Calculated properties

According to r²SCAN, GdMo2Al4 [I4/mmm] has a calculated E_g of 0.00 eV.
According to HSE, InCaNaAs2 [Cmc2_1, no. 36] has a calculated E_g of 0.77 eV.
According to HSE, Bi2O6C4 [C2/m, no. 12] has a calculated E_g of 2.92 eV.
According to HSE, ZrCsBrCl6 [P-1, no. 2] has a calculated E_g of 3.09 eV.
At the HSE level, Zn4P5I [I-4, no. 82] shows a calculated E_g of 2.36 eV.
According to HSE, NaScTi2O6 [Pmc21] has a calculated E_g of 4.22 eV.
At the HSE level, Bi2LaLi3 [P-3m1, no. 164] shows a calculated E_g of 0.34 eV.
At the r²SCAN level, Pt2BaRa3 [R3m, no. 160] shows a calculated E_g of 0.00 eV.